First-principles data

According to N12, Au3RbSi [R3m] has a Hill-averaged shear modulus G_H of 20.40 GPa, a Hill Young's modulus E_H of 55.37 GPa, a C11 of 109.8 GPa, a C12 of 59.67 GPa, a C13 of 48.15 GPa and a C33 of 70.78 GPa.
At the r²SCAN level, In2Rh [Fm-3m] shows an atomic volume of 21 Å³/atom.
According to HSE06, ZnIrTa [Imm2] has a lowest ω_opt(Γ) (< 0 if imaginary) of 100.3 cm⁻¹.
At the WC level, InCu3Mg3 [R-3m] (same cell size and shape as Mg3Rh3In) (remark: doubtful) shows a N(E) within ~0.2 eV of E_F of 0.325 states/eV per atom.
According to LDA, TiNiGe [P-62m] (remark: doubtful: it includes the strain energy of another functional's geometry) has an E_form of -0.7 eV atom⁻¹.
At the r²SCAN+D4 level, Mg6Se5S [P-62m] shows a hole effective mass (harmonic mean over directions) of 0.503 m₀, a largest normal-mode wavenumber at the simulation cell's Brillouin-zone center of 385.5 cm⁻¹ and a ΔH_mix relative to MgSe (P63/mmc) and MgS (P63/mmc) of 6.272 meV atom⁻¹.
At the PET-OMat-S (machine-learned potential) level, PdCoAs [F-43m] (remark: without LO-TO splitting) shows a top zone-centre optical mode of 222 cm⁻¹.
According to PBEsol+SOC, Pd7Cu [Fm-3m] has a N(E) within ~0.2 eV of E_F of 1.514 states/eV per atom.
At the PBEsol level, Ga2NAs [R3m] (remark: doubtful) shows a Drude ħω_p (rms average over x, y and z) of 2.479 eV, an ω_p (basal plane) of 2.798 eV and an unscreened plasma frequency along c of 1.666 eV.
At the PET-OMat-S (machine-learned potential) level, La4GePTe2 [P2/m] shows an atomic volume of 32 Å³/atom.
According to BKS (force field), β-cristobalite SiO2 [I-42d] (under biaxial strain of +0.8% in the (001) plane) (remark: doubtful) has an elastic strain energy of 0.913 meV atom⁻¹ and a half-trace of the in-plane stress tensor (compression negative) of 1.098 GPa.
According to PBEsol, ZnCr4 [I4/m] has an atomic volume of 12 Å³/atom.
At the r²SCAN level, CdAg2SiSe3Te [Cm] (+3% (100) biaxial strain, out-of-plane dimension fixed) shows an elastic strain energy of 15.33 meV atom⁻¹ and a half-trace of the in-plane stress tensor (compression negative) of 2.863 GPa.
According to PET-OMat-S (machine-learned potential), Pt6VTa [Cmmm] (under biaxial strain of +2.4% in the (001) plane) (remark: without LO-TO splitting) has a top zone-centre optical mode of 184 cm⁻¹.
According to HSE06+BSE, Ag3SiF7 [Cm] (+1.5% biaxial strain in the (100) plane) has a binding energy E_bind of the lowest momentum-direct exciton of 1.554 eV and an E_opt (first bright exciton) of 2.176 eV.
According to optB86b-vdW, SnCuY [P6_3mc] has an atomic volume of 21 Å³/atom.
According to mTASK, Rb2HOCl [P2_1/m] has a calculated minimum direct band gap of 7.954 eV.
At the PBEsol level, ramsdellite TiO2 [Pnma] (-1.2% biaxial strain in the (100) plane) shows a total (electronic + ionic) dielectric constant of 55. Experiment gives unstrained TiO2 (phase not stated) a static permittivity of 100 (same at 1 MHz).
According to MACE-MPA-0 (machine-learned potential), Rh2CuAl [P4/mmm] has a Hill-averaged shear modulus G_H of 90.22 GPa, a Hill Young's modulus E_H of 233.4 GPa, a C11 of 329.0 GPa, a C12 of 90.10 GPa, a C13 of 153.2 GPa and a C33 of 247.0 GPa.
At the BEEF-vdW level, Ni2NbCd [P4/mmm] (same cell size and shape as CdNbPt2) (remark: doubtful) shows an average band velocity magnitude at E_F of 3.403 10⁵ m/s.
At the PBEsol level, Al3As2Sb [P31m] shows a C13 of 32.80 GPa, a C33 of 133.2 GPa, a C44 of 27.28 GPa, a Poisson's ratio (Voigt–Reuss–Hill average) of 0.277, an empirical Vickers hardness estimate of 5.105 GPa and a longitudinal sound speed in the polycrystalline material of 5.294 km/s.
At the r²SCAN level, Ni2TiHfSi8 [P2/m] shows a density ρ of 5.238 g/cc, a mean nearest-neighbor separation of 2.360 Å, an a of 6.360 Å, a unit-cell edge length b of 3.677 Å, a c lattice constant of 7.994 Å and a conventional unit cell angle β of 105.4 °.
At the r²SCAN+D3(BJ) level, GaAuTe2 [P1] shows an a of 4.339 Å, a unit-cell edge length b of 7.497 Å, a c lattice constant of 8.165 Å, a density ρ of 7.362 g/cc, a mean nearest-neighbor separation of 2.575 Å and a mean nearest-neighbour (NN) distance of gallium for a coordination number of 5 of 2.704 Å.
According to r²SCAN, HgMg4SeTe4 [I-4] has a calculated minimum direct band gap of 2.190 eV.